Calculations on B–O bond cleavage in B(OH)F-OSi(OH)3 (a borosilicate glass cluster model) by HF in aqueous solution (3 additional explicit waters, etchant concentration 1 mol/L, associative mechanism, alternative to the lowest-energy path located) with LC-ωPBE-D3(BJ)/SMD//B3LYP-D4 (remark: this method missed its lab check) yield a ΔG‡ at 25 °C (maximum rise in G from the reactants or any prior minimum) of 59.6 kJ/mol. With ωB97M-V/SMD//B3LYP-D4, we obtain for oxidation by aqueous peracetic acid (PAA) of the Si-H bond in silicon modeled as a Si(SiH3)(OH)2-H cluster (alternative to the lowest reaction path found, via single-step oxidation, 3 extra explicit waters, c(etchant) = 1 mol/L) (remark: this method missed its lab check; probably too high, as this functional overestimates saddles with a long O-O bond) a ΔG‡ at 25 °C (maximum rise in G from the reactants or any prior minimum) of 124.3 kJ/mol. Calculations on the aqueous cleavage of the Si-O bond of Si(OH)3-OSn(OH)3 (a cluster model of a silicate of Sn) by HF2⁻ (3 further explicit waters, etchant at 1 mol/L, associative path) with ωB97M-V/SMD//B3LYP-D4 (remark: this method missed its lab check; the metal has fewer neighbors than in many solids, so may react far more easily than its film; the metal may hold too few waters; forms with a further bridge, which can be much lower, were left out) yield a ΔG‡ at 25 °C (maximum rise in G from the reactants or any prior minimum) of 43.2 kJ/mol and a base-10 logarithm of the per-bond Eyring rate in s⁻¹ at 25 °C and an etchant concentration of 1 mol L⁻¹ of 5.2. Calculations on Si(SiH3)3-H + H2O (aqueous Si–H cleavage, NH3-assisted, Si cluster model) (associative attack at 1 molar etchant, with 3 more water molecules included explicitly) with r²SCAN-D4/SMD//B3LYP-D4 (remark: this method missed its lab check) yield a ΔG‡ at 25 °C (maximum rise in G from the reactants or any prior minimum) of 88.4 kJ/mol and a base-10 logarithm of the per-bond Eyring rate in s⁻¹ at 25 °C and an etchant concentration of 1 mol L⁻¹ of -2.7. Calculations on the aqueous reaction of H3PO4 with Si(OH)3–NHSiH3 (a molecular model of silicon nitride) to cleave the Si–N linkage (associative attack at 1 molar etchant, with 3 more water molecules included explicitly) with ωB97M-V/SMD//B3LYP-D4 (remark: this method missed its lab check; ωB97M-V's Si-N barriers are far below those from measured etch rates) yield a ΔG‡ at 25 °C (maximum rise in G from the reactants or any prior minimum) of 42.7 kJ/mol, a base-10 logarithm of the per-bond Eyring rate in s⁻¹ at 25 °C and an etchant concentration of 1 mol L⁻¹ of 5.3 and an Eyring log(k_2/M⁻¹ s⁻¹) per bond at 25 °C and infinite dilution of 5.3. Calculations on the aqueous oxidation of the Si-Si bond of SiH2-SiH2 in the ring SiH2(SiH2)3 (a cluster model of amorphous silicon) by HO2⁻ (reactants plus 3 explicit H2O, etchant conc. 1 M, multistep oxidative route) with PBE0-D3(BJ)/SMD//B3LYP-D4 (remark: this method missed its lab check) yield an effective activation Gibbs energy at 25 °C (maximum rise above the lowest preceding minimum, reactants and off-path minima included) of 33.5 kJ/mol and a base-10 logarithm of the per-bond Eyring rate in s⁻¹ at 25 °C and an etchant concentration of 1 mol L⁻¹ of 6.9. Calculations on the Si-N bond-breaking reaction in wet etching of silicon nitride by aqueous F⁻ (cluster model Si(OH)2F-NHSiH3) (associative attack at 1 molar etchant, with 3 more water molecules included explicitly) with PBE0-D3(BJ)/SMD//B3LYP-D4 (remark: this method missed its lab check; ωB97M-V's Si-N barriers are far below those from measured etch rates) yield a ΔG‡ at 25 °C (maximum rise in G from the reactants or any prior minimum) of 52.7 kJ/mol and a base-10 logarithm of the per-bond Eyring rate in s⁻¹ at 25 °C and an etchant concentration of 1 mol L⁻¹ of 3.6. With ωB97M-V/SMD//B3LYP-D4, we obtain for the aqueous cleavage of the Ge-O bond of Ge(OH)3-OSi(OH)3 (a cluster model of SiGe's oxide) by H2O2 (keeping its O-O bond) (3 further explicit waters, etchant at 1 mol/L, associative path) (remark: this method missed its lab check) a ΔG‡ at 25 °C (maximum rise in G from the reactants or any prior minimum) of 50.9 kJ/mol, a base-10 logarithm of the per-bond Eyring rate in s⁻¹ at 25 °C and an etchant concentration of 1 mol L⁻¹ of 3.9 and an Eyring log(k_2/M⁻¹ s⁻¹) per bond at 25 °C and infinite dilution of 3.9. With r²SCAN-D4/SMD//B3LYP-D4, we obtain for Si–O bond scission in SiF3-OSi(OH)F2, a molecular model of SiO2, via acidic hydrolysis with H3O⁺ in water (3 additional explicit waters, etchant concentration 1 mol/L, associative mechanism, alternative to the lowest-energy path located) (remark: this method missed its lab check; probably too high, as the hydronium must stay beside the bond) a ΔG‡ at 25 °C (maximum rise in G from the reactants or any prior minimum) of 64.4 kJ/mol. With ωB97M-V/SMD//B3LYP-D4, we obtain for the aqueous cleavage of the Si-Cl bond of Si(OSiH3)3-Cl (a cluster model of SiO2 with leftover Cl) by water (in neat water with 3 additional explicit waters, direct route without adduct formation) (remark: this method missed its lab check) a ΔG‡ at 25 °C (maximum rise in G from the reactants or any prior minimum) of 46.3 kJ/mol and a log10(k_Eyring/s⁻¹) per bond at 25 °C in pure water of 4.7. With DLPNO-CCSD(T)/CBS//B3LYP-D4 plus ωB97M-V/SMD solvation, we obtain for the Si-Br cleavage reaction between the OH⁻ anion and halogen-etched silicon in aqueous media (cluster model: Si(SiH3)3-Br) (reactants plus 3 explicit H2O, etchant conc. 1 M, direct non-adduct route) (remark: this method missed its lab check; rough, as its top isn't a saddle) a ΔG‡ at 25 °C (maximum rise in G from the reactants or any prior minimum) of 47.8 kJ/mol and a base-10 logarithm of the per-bond Eyring rate in s⁻¹ at 25 °C and an etchant concentration of 1 mol L⁻¹ of 4.4. With ωB97M-V/SMD//B3LYP-D4, we obtain for the aqueous cleavage of the Si-As bond of SiH2(OH)-AsH2 (a cluster model of arsenic-doped silicon) by HF (associative attack at 1 molar etchant, with 3 more water molecules included explicitly) (remark: this method missed its lab check) a ΔG‡ at 25 °C (maximum rise in G from the reactants or any prior minimum) of 57.0 kJ/mol, a base-10 logarithm of the per-bond Eyring rate in s⁻¹ at 25 °C and an etchant concentration of 1 mol L⁻¹ of 2.8 and an Eyring log(k_2/M⁻¹ s⁻¹) per bond at 25 °C and infinite dilution of 2.8.